Within r2SCAN+rVV10, Tl2Hg5Te8 in I-4m2 is found to have a thermal-conductivity-weighted median phonon mean free path at 300 K from r2SCAN BTE calculations of 14.9 nm and a relative weight of four-phonon processes in the scattering of heat-conducting phonons at 300 K (r2SCAN Boltzmann transport) of 43.9 %.
CrGeSe3 in R-3 was studied in r2SCAN+rVV10, where its thermal-conductivity-weighted median phonon mean free path at 300 K from r2SCAN BTE calculations equals 132.3 nm and its relative weight of four-phonon processes in the scattering of heat-conducting phonons at 300 K (r2SCAN Boltzmann transport) equals 4.0 %.
monoclinic CdCu₂PbTe₃S in Cm, #8 was studied in r2SCAN+rVV10, where its thermal-conductivity-weighted median phonon mean free path at 300 K from r2SCAN BTE calculations equals 58.3 nm and its relative weight of four-phonon processes in the scattering of heat-conducting phonons at 300 K (r2SCAN Boltzmann transport) equals 16.5 %.
Within DFT-r2SCAN, cubic Cr₄InCuS₈ in F-43m, #216 is found to have a thermal-conductivity-weighted median phonon mean free path at 300 K from r2SCAN BTE calculations of 174.7 nm and a relative weight of four-phonon processes in the scattering of heat-conducting phonons at 300 K (r2SCAN Boltzmann transport) of 8.0 %.
LiMnFeO4 in Imma was studied in DFT-r2SCAN, where its thermal-conductivity-weighted median phonon mean free path at 300 K from r2SCAN BTE calculations equals 93.1 nm and its relative weight of four-phonon processes in the scattering of heat-conducting phonons at 300 K (r2SCAN Boltzmann transport) equals 5.1 %.
rhombohedral YGd₃O₆ in R-3, #148 was studied in DFT-r2SCAN, where its thermal-conductivity-weighted median phonon mean free path at 300 K from r2SCAN BTE calculations equals 111.3 nm and its relative weight of four-phonon processes in the scattering of heat-conducting phonons at 300 K (r2SCAN Boltzmann transport) equals 3.0 %.
Within DFT-r2SCAN, monoclinic CoMgSrN₂ in C2/m, #12 is found to have a thermal-conductivity-weighted median phonon mean free path at 300 K from r2SCAN BTE calculations of 51.8 nm and a relative weight of four-phonon processes in the scattering of heat-conducting phonons at 300 K (r2SCAN Boltzmann transport) of 5.3 %.
orthorhombic CdGdCsTe₃ in Cmcm, #63 was studied in r2SCAN+rVV10, where its thermal-conductivity-weighted median phonon mean free path at 300 K from r2SCAN BTE calculations equals 15.4 nm and its relative weight of four-phonon processes in the scattering of heat-conducting phonons at 300 K (r2SCAN Boltzmann transport) equals 13.2 %.
La3FeO6 in Cmc21 was studied in DFT-r2SCAN, where its thermal-conductivity-weighted median phonon mean free path at 300 K from r2SCAN BTE calculations equals 45.7 nm, its relative weight of four-phonon processes in the scattering of heat-conducting phonons at 300 K (r2SCAN Boltzmann transport) equals 6.6 % and its r2SCAN lattice thermal conductivity for 50 nm grains normalized to the bulk value at 300 K equals 58.4 %.
Within DFT-r2SCAN, CaAl2O4 in P21/c is found to have a thermal-conductivity-weighted median phonon mean free path at 300 K from r2SCAN BTE calculations of 12.6 nm and a relative weight of four-phonon processes in the scattering of heat-conducting phonons at 300 K (r2SCAN Boltzmann transport) of 13.7 %.
orthorhombic Ru₂Dy₅Te₂ in Cmce, #64 was studied in DFT-r2SCAN, where its thermal-conductivity-weighted median phonon mean free path at 300 K from r2SCAN BTE calculations equals 3.7 nm and its four-phonon contribution to the total scattering rate of heat-carrying phonons at 300 K (r2SCAN) equals 5.8 %.
orthorhombic ScSBr in Pmmn, #59 was studied in r2SCAN+rVV10, where its thermal-conductivity-weighted median phonon mean free path at 300 K from r2SCAN BTE calculations equals 13.7 nm and its relative weight of four-phonon processes in the scattering of heat-conducting phonons at 300 K (r2SCAN Boltzmann transport) equals 13.6 %.
Within r2SCAN+rVV10, monoclinic ScSbS₃ in P2₁/m, #11 is found to have a thermal-conductivity-weighted median phonon mean free path at 300 K from r2SCAN BTE calculations of 64.3 nm and a relative weight of four-phonon processes in the scattering of heat-conducting phonons at 300 K (r2SCAN Boltzmann transport) of 4.3 %.
Within DFT-r2SCAN, triclinic AuGd₃O₆ in P-1, #2 is found to have a thermal-conductivity-weighted median phonon mean free path at 300 K from r2SCAN BTE calculations of 112.5 nm and a relative weight of four-phonon processes in the scattering of heat-conducting phonons at 300 K (r2SCAN Boltzmann transport) of 6.8 %.
Within DFT-r2SCAN, tetragonal Ta₂Ca₃O₈ in I4₁/a, #88 is found to have a thermal-conductivity-weighted median phonon mean free path at 300 K from r2SCAN BTE calculations of 18.5 nm and a relative weight of four-phonon processes in the scattering of heat-conducting phonons at 300 K (r2SCAN Boltzmann transport) of 6.4 %.
tetragonal Cu₃BiSe₄ in I-42m, #121 was studied in DFT-r2SCAN, where its thermal-conductivity-weighted median phonon mean free path at 300 K from r2SCAN BTE calculations equals 30.8 nm and its relative weight of four-phonon processes in the scattering of heat-conducting phonons at 300 K (r2SCAN Boltzmann transport) equals 12.8 %.
rhombohedral CrAl₃Mg₂S₈ in R-3m, #166 was studied in DFT-r2SCAN, where its thermal-conductivity-weighted median phonon mean free path at 300 K from r2SCAN BTE calculations equals 85.2 nm and its relative weight of four-phonon processes in the scattering of heat-conducting phonons at 300 K (r2SCAN Boltzmann transport) equals 4.1 %.
Within DFT-r2SCAN, orthorhombic ZrLa₂O₅ in Pnma, #62 is found to have a thermal-conductivity-weighted median phonon mean free path at 300 K from r2SCAN BTE calculations of 21.9 nm, a Tr(κL)/3 of the isotopically pure material at 300 K (BTE, r2SCAN functional) of 1.94 W/m-K and a relative weight of four-phonon processes in the scattering of heat-conducting phonons at 300 K (r2SCAN Boltzmann transport) of 13.7 %.
Within r2SCAN+rVV10, tetragonal GaHg₂CuTe₄ in I-42m, #121 is found to have a thermal-conductivity-weighted median phonon mean free path at 300 K from r2SCAN BTE calculations of 11.8 nm and a relative weight of four-phonon processes in the scattering of heat-conducting phonons at 300 K (r2SCAN Boltzmann transport) of 28.4 %.
tetragonal GaCd₂AgO₄ in I-42m, #121 was studied in DFT-r2SCAN, where its thermal-conductivity-weighted median phonon mean free path at 300 K from r2SCAN BTE calculations equals 2.7 nm and its relative weight of four-phonon processes in the scattering of heat-conducting phonons at 300 K (r2SCAN Boltzmann transport) equals 38.0 %.
cubic Ru₂Lu₂O₇ in Fd-3m, #227 was studied in DFT-r2SCAN, where its thermal-conductivity-weighted median phonon mean free path at 300 K from r2SCAN BTE calculations equals 42.7 nm and its relative weight of four-phonon processes in the scattering of heat-conducting phonons at 300 K (r2SCAN Boltzmann transport) equals 13.4 %.
Within DFT-r2SCAN, triclinic IrBaO₄ in P-1, #2 is found to have a thermal-conductivity-weighted median phonon mean free path at 300 K from r2SCAN BTE calculations of 7.2 nm and a relative weight of four-phonon processes in the scattering of heat-conducting phonons at 300 K (r2SCAN Boltzmann transport) of 16.5 %.
monoclinic Ti₂Sm₃NaSb₂O₁₄ in P2/c, #13 was studied in DFT-r2SCAN, where its thermal-conductivity-weighted median phonon mean free path at 300 K from r2SCAN BTE calculations equals 12.2 nm and its relative weight of four-phonon processes in the scattering of heat-conducting phonons at 300 K (r2SCAN Boltzmann transport) equals 15.4 %.
Within r2SCAN+rVV10, tetragonal La₄Te₇ in P-42m, #111 is found to have a thermal-conductivity-weighted median phonon mean free path at 300 K from r2SCAN BTE calculations of 17.8 nm and a relative weight of four-phonon processes in the scattering of heat-conducting phonons at 300 K (r2SCAN Boltzmann transport) of 7.9 %.